GFN1-xTB (tight binding) run on wurtzite GaP (P6₃mc), under biaxial strain of +3% in the (112̄0) plane finished: energy relative to the unstrained cell = 17.38 meV/atom, mean in-plane stress, positive in tension = 3.974 GPa
MACE-MPA-0 (machine-learned potential) run on AgSeO₃ (P2₁/m), with the lattice vectors of AgTeO₃ (remark: without LO-TO splitting) finished: highest zone-center phonon = 773 cm⁻¹
PBEsol run on ordered Mg₀.₅Cd₀.₅Te (R3m), -1% [0001] uniaxial strain finished: volume = 33.7 Å³ per atom
MS1 run on SrAg₃Ga₂ (P6/mmm) finished: volume = 20.6 Å³ per atom
GW (G₀W₀@r2SCAN) run on Sc2InYN4 (C2/m) finished: calculated smallest direct gap = 2.139 eV
r²SCAN run on TiZnBi (I4/mmm), +3.6% [110]/[001] shear strain finished: density of states within about 0.2 eV of the Fermi level = 0.568 states/eV per atom, energy relative to the unstrained cell = 3.788 meV/atom, shear stress = 1.648 GPa
r2SCAN+rVV10 run on Zr3MnO (Pm-3m), -3% uniaxial strain along [110] finished: volume = 17.3 Å³ per atom
r2SCAN+D3(BJ) run on ordered CaSe₀.₈Te₀.₂ (I4/m) (remark: doubtful: it includes the strain energy of another functional's geometry) finished: formation energy = -2.26 eV per atom
PBEsol run on Ta₂CuCS₂ (P3m1) finished: volume = 14.2 Å³ per atom
PET-MAD-S 1.6 (machine-learned potential) run on HgPbSnSe3 (P3m1) (remark: without LO-TO splitting) finished: highest zone-center phonon = 151 cm⁻¹
PBEsol+D3 run on SnSTe (I2₁2₁2₁), -3% [100] uniaxial strain (remark: doubtful: it relaxed to a cell whose proportions differ from the given one's by over 8%) finished: energy relative to the unstrained cell = 2.483 meV/atom, uniaxial stress, positive in tension = -0.831 GPa
r²SCAN run on YSc₃Zn₄ (P4/mmm) finished: volume = 19.5 Å³ per atom
optB88-vdW run on calcite-type MgCO₃, -3% [11̄00] uniaxial strain finished: calculated band gap = 5.01 eV
mBJ run on Rb₂AuCuTe₂ (C2/m) finished: calculated smallest direct gap = 2.098 eV
MACE-MPA-0 (machine-learned potential) run on Sr₂HfAlO₆ (Fm3̄m) finished: formation energy = -3.14 eV per atom
r²SCAN run on CsKRb2Mg4P4 (I4mm), +2% biaxial strain in the (100) plane, other dimensions held finished: energy relative to the unstrained cell = 4.261 meV/atom, mean in-plane stress, positive in tension = 1.176 GPa
r²SCAN run on ZrAu₂Ga (I4/mmm) finished: volume = 18.2 Å³ per atom
PET-MAD-S 1.6 (machine-learned potential) run on Fr₂Na₃I₅ (C2/m) finished: volume = 44.7 Å³ per atom
HSE06 run on elpasolite Cs₂KScCl₆ finished: calculated band gap = 5.71 eV
PBEsol run on TiAu₄ (I4/m), +2.4% biaxial (110) strain at constant perpendicular cell length (remark: without LO-TO splitting) finished: highest zone-center phonon = 185 cm⁻¹
LDA run on Sc2SbBi (P63/mmc) finished: bulk modulus = 73 GPa
r²SCAN run on Hf₂GeN (P6₃/mmc) finished: density = 12.13 g/cm³, mean distance to the nearest neighbour = 2.388 Å, lattice constant a = 3.241 Å, lattice constant c = 13.35 Å, mean distance from the Hf site to its 3 nearest neighbours = 2.250 Å
r²SCAN run on antiperovskite Sc₃InN (Pm3̄m), -3% [111] uniaxial strain finished: density of states within about 0.2 eV of the Fermi level = 0.464 states/eV per atom, energy relative to the unstrained cell = 11.15 meV/atom, uniaxial stress, positive in tension = -6.860 GPa
mTASK run on SrMg₄O₅ (C2/m) finished: hole mass (harmonic mean over directions) = 1.115 m_e